Simulation summary

FeTi2Te4 (space group C2/m) was studied in PBEsol, where its Debye temperature from elastic constants equals 321.1 K.
KBa2BiO5 (space group Immm) was studied in SG4, where its Debye temperature from elastic constants equals 263.5 K.
Within PBEsol+D3(BJ), NaAlS2 (space group P-3m1) is found to have a Debye temperature from elastic constants of 521.0 K.
Au8Zn3 (space group C2/m) was studied in r2SCAN, where its Debye temperature from elastic constants equals 178.0 K.
MnNi4Au (space group P-1) was studied in SevenNet-l3i5 (machine-learned potential) (remark: not the ground state), where its Debye temperature from elastic constants equals 303.8 K.
Within HSE06, Sc5Co4Si (space group P4/mmm) is found to have a Debye temperature from elastic constants of 482.1 K.
Within PBEsol, MoPtAu (space group Cmmm) is found to have a Debye temperature from elastic constants of 300.7 K.
Within PBEsol, Na2AlGaS4 (space group C2) is found to have a Debye temperature from elastic constants of 318.0 K.
Within SG4, Mg2SnTe4 (space group I-42m) is found to have a Debye temperature from elastic constants of 139.6 K.
Within HSE06, Li2Ga2SiS6 (space group Cc) is found to have a Debye temperature from elastic constants of 339.6 K.
Li7Ga (space group P-1) was studied in PBEsol, where its Debye temperature from elastic constants equals 358.8 K.
LiHg2AlSe4 (space group I-4) was studied in r2SCAN, where its Debye temperature from elastic constants equals 188.9 K.
Within PBEsol, InAlB2As4 (space group I-42m) is found to have a Debye temperature from elastic constants of 402.5 K.
Pt5Cu3 (space group Cmmm) was studied in HSE06, where its Debye temperature from elastic constants equals 268.5 K.
Mg2STe (space group Pmc2_1) was studied in r2SCAN, where its Debye temperature from elastic constants equals 252.5 K.
gadolinium pyrosilicate (space group C2/m) was studied in PBEsol, where its Debye temperature from elastic constants equals 436.3 K.
Within r2SCAN, BaBiSbO6 (space group P312) (on the lattice of BaBiAsO6) is found to have a Debye temperature from elastic constants of 316.5 K.
Within LDA, PtAuSb2 (space group P-3m1) is found to have a Debye temperature from elastic constants of 165.6 K.
Within PBEsol, K2PbAs2 (space group Ibam) is found to have a Debye temperature from elastic constants of 111.3 K.
Within r2SCAN, VPtGe (space group P2_1/m) is found to have a Debye temperature from elastic constants of 344.2 K.
Within PET-MAD-S 1.6 (machine-learned potential), Ti3Mo (space group Cmcm) (remark: doubtful: it relaxed to a cell whose proportions differ from the given one's by over 8%) is found to have a Debye temperature from elastic constants of 337.5 K. In experiments on Ti0.75Mo0.25 (alloy, bcc (β), Im-3m), the Debye temperature is 320 K (calorimetric, low-temperature specific heat).
Within r2SCAN, Ir2NiCuAl4 (space group Amm2) is found to have a Debye temperature from elastic constants of 425.6 K.
Within PBEsol, Y2TaAs3O (space group Immm) is found to have a Debye temperature from elastic constants of 295.5 K.
Cr2NiAu (space group P4/mmm) was studied in PET-OMat-S (machine-learned potential), where its Debye temperature from elastic constants equals 417.1 K.